CuFe2O4 (Fd-3m): calculated and measured properties

Net moment
- calculated, PBE: 0.428 μB/atom
- calculated, WC: 0.429 μB/atom
- calculated, PBEsol: 0.429 μB/atom
- calculated, PBE+U: 1.286 μB/atom
- measured: 0.186 μB (saturation moment per atom, spinel, 0 K)

Lattice constant a
- calculated, PBEsol: 8.054 Å
- measured: 8.39 Å (cubic spinel, quenched from 1000 °C)
- measured: 8.37 Å (cubic spinel)
- measured: 8.369 Å (spinel, X-ray powder diffraction)

Density
- calculated, PBEsol: 6.082 g/cm³
- measured: 5.42 g/cm³ (cubic spinel, 298 K, X-ray density)